r2SCAN meta-GGA gives BaZrWN4 [C2/c] an enthalpy of formation of -1.26 eV per atom.